Simulation summary

[r²SCAN+rVV10] ZB ZnS(110) at a coverage of 1 H2S per top-layer Zn (2/3 as H2S*, 1/3 as SH* + H*), band of the S-H stretch of weakly hydrogen-bonded SH bonded to three Zn (2 modes per cell), simulation cell of 1.2 nm²: harmonic wavenumber of the lowest mode in the band = 2553 cm^-1, harmonic wavenumber of the highest mode in the band = 2586 cm^-1, harmonic frequency (E ⊥ surface) = 2572 cm^-1, harmonic frequency ω as probed by a surface-parallel IR field = 2566 cm^-1